DFT results

La3Au3Sb4 (I-43d) by r2SCAN and r2SCAN+rVV10 => highest LO frequency of the IR-active modes 153 1/cm
Mg3HfTi2N6 (C2/m), holes by HSE06 + spin-orbit coupling => thermoelectric power (TEP) at 600 K with doping of 1e+18 per cubic centimetre 608 μV K⁻¹, thermoelectric power (TEP) at 600 K with doping of 1e+19 per cubic centimetre 411 μV K⁻¹, thermoelectric power (TEP) at 600 K with doping of 1e+20 per cubic centimetre 230 μV K⁻¹, thermoelectric power (TEP) at 600 K with doping of 1e+21 per cubic centimetre 111 μV K⁻¹